{"formula": "Ca2 Pt3 Zn1", "sg": "R3̄m, No. 166", "xc": "r²SCAN", "density [g/cm³]": 11.02, "cohesive energy [eV/atom]": 4.76, "states at Fermi level [per eV per atom]": 0.296}
{"formula": "O3 Ra1 Sb1", "sg": "Fm3̄m, No. 225", "xc": "r2SCAN+rVV10", "density [g/cm³]": 8.44, "energy above competing phases [meV/atom]": 30, "cohesive energy [eV/atom]": 4.82}
{"formula": "CsTlF2", "sg": "R-3m", "xc": "r2SCAN+rVV10", "formation energy [eV/atom]": -2.36}
{"formula": "Cl1 In1 Se1 Sn1", "sg": "Pmn2₁, No. 31", "xc": "r²SCAN", "density-of-states mass of the electrons [mₑ]": 0.37, "electron mass in the lightest direction [mₑ]": 0.13, "electron mass in the heaviest direction [mₑ]": 0.50, "electrons' distance to the next band at their edge [eV]": 0.82, "density-of-states mass of the holes [mₑ]": 0.52, "hole mass in the lightest direction [mₑ]": 0.10}
{"formula": "Ba1 H6 K1 Sc1", "sg": "F4̄3m, No. 216", "xc": "r2SCAN+rVV10", "magnetic moment [μB/atom]": 0.00}
{"formula": "Ca1 Ge2 Mg1 O6", "sg": "C2/c, No. 15", "xc": "r²SCAN", "hole mass in the heaviest direction [mₑ]": 7.92, "holes' distance to the next band at their edge [eV]": 0.20, "electrons' least distance to the next band, among the states near their edge [eV]": 1.91, "holes' least distance to the next band, among the states near their edge [eV]": 0.10, "distance from the electrons' edge to the other spin's [eV]": 0.00, "distance from the holes' edge to the other spin's [eV]": 0.00}
{"formula": "Er3GaS6", "sg": "Cmc21", "xc": "r²SCAN", "electronic permittivity": 6.02, "lowest optical vibration at Γ [cm⁻¹]": 69, "highest vibration at Γ, with the longitudinal shift [cm⁻¹]": 387}
{"formula": "Bi1 K1 Tl2", "sg": "Fm3̄m, No. 225", "xc": "r2SCAN+rVV10", "width of the hyperbolic range of photon energy [eV]": 0.00, "chroma C*": 4, "lightness L*": 81, "redness a*": -4, "yellowness b*": 0.00, "least plasma energy over polarisations [eV]": 2.47}
{"formula": "Li2Zn3Ga", "sg": "P63/mmc", "xc": "r²SCAN", "calculated band gap [eV]": 0.00}
{"formula": "Cl1 La1 Se1", "sg": "Pnma, No. 62", "xc": "r2SCAN+rVV10", "density [g/cm³]": 5.59, "energy above competing phases [meV/atom]": -26, "cohesive energy [eV/atom]": 5.36}
{"formula": "As2 Th1 Y1", "sg": "R3̄m, No. 166", "xc": "r²SCAN", "volume [Å³/atom]": 25.9}
{"formula": "Li1 P1 Sr1", "sg": "P6₃/mmc, No. 194", "xc": "r2SCAN+rVV10", "lowest optical vibration at Γ [cm⁻¹]": 95, "highest vibration at Γ, with the longitudinal shift [cm⁻¹]": 452}
{"formula": "Heusler Ru2TaGa", "sg": "Fm-3m", "xc": "r²SCAN", "density [g/cm³]": 12.93, "energy above competing phases [meV/atom]": -170, "cohesive energy [eV/atom]": 6.50, "states at Fermi level [per eV per atom]": 0.02}
{"formula": "Ba2 O6 Te1 Ti1", "sg": "R3m, No. 160", "case": "wavelength: 1550", "xc": "crystal optics for second-harmonic generation (r2SCAN's bands, shifted to HSE06's gap)", "walk-off of the best phase-matched direction at 1550 nm [degrees]": 3.5, "birefringence at 1550 nm": 0.128, "shortest phase-matched harmonic [nm]": 387}
{"formula": "Al3 C3 Y1", "sg": "P6₃/mmc, No. 194", "xc": "HSE", "calculated band gap [eV]": 0.60}
{"formula": "Ag2 O4 Si1 Zn1", "sg": "Pc, No. 7", "xc": "r²SCAN", "density-of-states mass of the electrons [mₑ]": 0.35, "electron mass in the lightest direction [mₑ]": 0.31, "electron mass in the heaviest direction [mₑ]": 0.42, "electrons' distance to the next band at their edge [eV]": 3.45, "density-of-states mass of the holes [mₑ]": 12.74, "hole mass in the lightest direction [mₑ]": 2.35}